Calculated properties

HSE06 on r2SCAN+rVV10 geometries predicts that orthorhombic Pca2₁ Hf0.5Zr0.5O2 ((111) film, -2% biaxial strain, Hf16Zr16O64 SQS cell, homogeneous polarization switching via the tetragonal phase) (remark: not checked against measurements) has a switching barrier Eb of 45.2 meV per formula unit. DFT (LDA) predicts that wurtzite GaN:Sc with 16.7% cation substitution and Sc columns running along the c axis (Ga40Sc8N48 cell at zero stress, uniform ferroelectric switching through the h-BN-like structure) (remark: not checked against measurements) has a switching barrier Eb of 330.9 meV per formula unit and a ΔE between final and initial polarization states, E_final − E_initial, with dopants kept on their original sites of -0.1 meV per formula unit. DFT-PBEsol predicts that polar orthorhombic (Pca21) HfO2 with Sr on 3.12% of the cation sites and compensating vacancies on 1.56% of the O sites ((111) film at +3% biaxial strain, one quasi-random Hf31SrO63 cell, lowest unconstrained path found for polarization reversal in 32 formula units) (remark: not checked against measurements; the path passes a structure below both polar states) has a switching barrier Eb of 13.3 meV per formula unit. DFT (LDA) gives wurtzite Al0.67Sc0.33N with La on 8.33% of the cation sites ((0001) film at 0% biaxial strain, one quasi-random Al28Sc16La4N48 cell, uniform polarization reversal through the layered hexagonal structure) (remark: not checked against measurements) a switching barrier Eb of 267.4 meV per formula unit, a ΔE between final and initial polarization states, E_final − E_initial, with dopants kept on their original sites of 12.2 meV per formula unit and a ferroelectric polarization Ps along c, half of the total reversal 2P_s of 103.3 μC cm⁻².